MACE-MPA-0 (machine-learned potential) run on Na3AlCSe [Ima2], +2% biaxial strain in the (001) plane finished: E(ε) − E(0) = 2.340 meV/atom, mean in-plane normal stress in the tension-positive convention = 0.785 GPa
PBE+D3(BJ) run on BiIn2Sb [R3m], +1.6% biaxial strain parallel to (0001), zero out-of-plane strain finished: E(ε) − E(0) = 5.135 meV/atom, mean in-plane normal stress in the tension-positive convention = 1.324 GPa
WC run on ordered Mg0.25Zn0.75O [Amm2], -3% strain along [010], no Poisson relaxation finished: E(ε) − E(0) = 5.829 meV/atom, uniaxial stress (tension positive) = -5.331 GPa
PET-OMat-S (machine-learned potential) run on D023 Al3Hf, [001] axis strained uniaxially by +1% finished: E(ε) − E(0) = 0.721 meV/atom, uniaxial stress (tension positive) = 1.381 GPa